DFT results

According to r2SCAN+U, CuGaO$_{3}$ [C2/m] has a bulk modulus K of 99 GPa.
At the r²SCAN level, Sc4Pt2In5 [Pbam] shows a bulk modulus K of 84 GPa.
According to r²SCAN, BaSn$_{2}$Bi [Cm] has a bulk modulus K of 29 GPa.
At the GGA-PBEsol level, La$_{3}$SbSe$_{2}$ [Immm] shows a bulk modulus K of 69 GPa.
According to r²SCAN, NbPt$_{6}$Ga [Fm$\bar{3}$m] has a bulk modulus K of 256 GPa.
According to r2SCAN+U, Li4Ni3Ti5O16 [P21] has a bulk modulus K of 130 GPa.
According to r²SCAN, Hg$_{2}$BeTe$_{3}$ [Imm2] has a bulk modulus K of 45 GPa.
At the r²SCAN level, Y$_{2}$Ge$_{3}$ [Immm] shows a bulk modulus K of 80 GPa.
According to r²SCAN, Y$_{2}$NiAlGe$_{5}$ [Amm2] has a bulk modulus K of 89 GPa.
At the r²SCAN level, Fe$_{6}$Ga$_{2}$B [P$\bar{6}$2m] shows a bulk modulus K of 161 GPa.
According to r2SCAN+rVV10, Bi$_{4}$CdSe$_{7}$ [P2$_{1}$/m] has a bulk modulus K of 40 GPa.
According to r2SCAN+rVV10, Sc2SiS [I41/amd] has a bulk modulus K of 92 GPa.